Computed values

compound, space group, functional, result
LiMnTiF6, "P321, trigonal", r2SCAN+U, site moments (Mn) 4.26 μB; site moments (Ti) -0.71 μB
Chevrel-phase lead molybdenum sulfide, -, r²SCAN, hydrostatic bulk modulus 58.8 GPa
rubidium hexafluoroniobate (RbNbF6), "R-3, rhombohedral", r²SCAN, nearest neighbours (Nb–F) 1.91 Å; nearest neighbours (Rb–F) 2.95 Å
Ce2Ni12P7, "P-6, hexagonal", r²SCAN, net magnetic moment 0.07 μB/atom